Interstitial H at the Si core of the Frank partial of vacancy type in SiC in P63mc (4H polytype, Burgers vector 1/4[0001], line along ⟨11-20⟩, fault plane (0001), lowest core structure found, one defect per 12.3 Å of line) was studied in dielectric-dependent r2SCAN hybrid on r2SCAN geometries (remark: the same calculation in r2SCAN missed its lab check in Si), where its binding energy to the dislocation in charge state +1 (positive = attractive) equals 1.88 eV.
Within r2SCAN, iron on the silicon site at the undissociated screw dislocation in Si in Fd-3m, No. 227 (Burgers vector 1/2⟨110⟩, line along ⟨110⟩, core structure: glide set, reconstructed with a double period, one defect per 15.4 Å of line) (remark: this method missed its lab check) is found to have a defect–dislocation binding energy at midgap E_F, q = 0 at the core and q = -1 in the bulk, positive for attraction of 1.35 eV, a binding energy to the dislocation in charge state 0 (positive = attractive) of 1.39 eV and a binding energy to the dislocation in charge state -1 (positive = attractive) of 1.15 eV.